{"compound": "reduced-density amorphous InGaZnO4 (ρ = 5.24 g cm⁻³)", "system": "O atom (bonded to 1 In, 2 Ga and 1 Zn; 2.87 Å from the defect) at an O vacancy holding one H (charge -1; as H on metal; the missing O was bonded to 2 In and 1 Ga; nearest metals In at 1.6 Å, In at 2.0 Å, In at 2.9 Å, In at 3.5 Å and Ga at 3.5 Å)", "method": "r²SCAN", "remark": "not checked against measurements; a learned potential made the glass; metals trap two of the electrons, and in HSE06 such forms are almost never as stable as charge +1; without the cell's charged background, about 0.2 eV higher per unit of positive charge; with the core hole its sign may differ", "initial-state O 1s core-level shift (CLS) from the mean O binding energy in the defect-free film [eV]": 0.47, "initial-state ΔBE(O 1s) vs. the same atom without the defect [eV]": -0.09}